[r2SCAN meta-GGA] the bcc W(110) / 7 atomic planes of N-terminated rock-salt TaN(111) / bcc W(110) junction, listed from the bottom up, matched at 6:5:6 surface cells, strained by up to 1.3%, each crystal's close-packed rows turned from the last one's by 19° then 19° (remark: an idealized interface; a lower structure may exist): net sheet charge density of the lower W (Bader partitioning) = 6.6 e/nm², net Bader charge per unit area of the TaN = -13.0 e/nm², net sheet charge density of the upper W (Bader partitioning) = 6.4 e/nm²
[r2SCAN meta-GGA] bcc W(110) / D022 Al3Ti(112) junction, stack given from the bottom up, 12/3 in-plane cell matching, maximum strain 1.1%, parallel close-packed rows (remark: an idealized interface): net sheet charge density of the lower W (Bader partitioning) = -7.7 e/nm², net Bader charge per area of the upper Al3Ti = 7.7 e/nm²